Calculated properties

formula & space group & case & functional & remark & result \\
\hline
Ru2Si & Pnma & stoichiometric crystal & r2SCAN + transition-state theory with r2SCAN vibrations & this method missed its lab check on diffusion in compounds; a lower path may exist & Arrhenius activation energy of the a-axis net-transport diffusion coefficient (not the tracer one) of Ru at 300 °C 3.24 eV; log10 of the mass-transport (non-tracer) diffusion coefficient of Ru along the a axis in cm²/s at 100 °C -44.7; log10 of the mass-transport (non-tracer) diffusion coefficient of Ru along the a axis in cm²/s at 300 °C -29.4; log10 of the mass-transport (non-tracer) diffusion coefficient of Ru along the a axis in cm²/s at 400 °C -25.2; pre-exponential term D_0 of Ru diffusion along [100] (net transport, not tracer) 0.1 cm²/s; V_a of D_Ru parallel to the a-axis (net-transport diffusivity, not tracer) 0.97 atomic volumes \\
RuAl & Pm-3m, cubic & 0.2 at.% excess Ru & RPBE + transition-state theory with r2SCAN vibrations & the same calculation in r2SCAN missed its lab check on diffusion in compounds; uses lower magnetic states in which it wasn't relaxed; a lower path may exist & diffusion activation energy Q of Ru for net transport, not tracer diffusion, at 300 °C 3.90 eV; log10 of the mass-transport (non-tracer) diffusion coefficient of Ru in cm²/s at 100 °C -52.6; log10 of the mass-transport (non-tracer) diffusion coefficient of Ru in cm²/s at 300 °C -34.2; log10 of the mass-transport (non-tracer) diffusion coefficient of Ru in cm²/s at 400 °C -29.1 \\